{"compound": "GaP", "system": "Zr-on-Ga substitution (Zr_{Ga}), net spin moment: 1 μB for charge 0, 2 μB for charge -1", "method": "HISS", "remark": "such values missed their lab check", "Eem^vert (e⁻ capture, initial q = 0) [eV]": 0.21, "vertical photoionization energy for electron emission from charge state -1 [eV]": 0.37, "vertical emission energy for radiative hole capture at charge state -1 [eV]": 2.17, "vertical valence-band-to-defect transition energy, initial charge 0 [eV]": 2.33}
{"compound": "reduced-density amorphous InGaZnO4 (ρ = 5.53 g cm⁻³)", "system": "Ga atom (bonded to 4 O; 3.14 Å from the defect) at an O vacancy with one H 2.2 Å away (charge -1; as H on metal; the missing O was bonded to 2 In and 1 Ga; the metals nearest to the vacant site are In at 1.4 Å, In at 1.9 Å, Ga at 2.9 Å, Zn at 3.0 Å and Ga at 3.1 Å)", "method": "HSE06 on r2SCAN geometries", "remark": "such values missed their lab check; a learned potential made the glass; it may ionize in a larger cell; metals trap two of the electrons, and in HSE06 such forms are almost never as stable as charge +1", "⁷¹Ga NMR quadrupolar coupling parameter C_Q [MHz]": -19.9}
{"compound": "initially bare Nb(110), after adsorbing 1.1 I per nm²", "system": "0.92 nm² cell", "method": "r2SCAN+rVV10", "no. of broken back bonds (whole cell)": 0}
{"compound": "bare NiSi(010), in the setting Pnma, whose b is the shortest axis", "system": "N atom (bonded to 2 C and W, and to Si of the surface; one of 2 alike) of intact adsorbed W(NtBu)2(NMe2)2, coverage 0.44 per nm²", "method": "RPBE ΔSCF on r2SCAN+rVV10 geometries", "remark": "not checked against measurements; the thin slab distorts; the surface is metastable, as it has a lower form; partly dissociated, with a bond stretched by over 18%", "core-level N 1s binding-energy shift (relative to N bonded to 2 C and W in gaseous W(NtBu)2(NMe2)2, after adding the adsorbate-free surface's work function) [eV]": 0.46}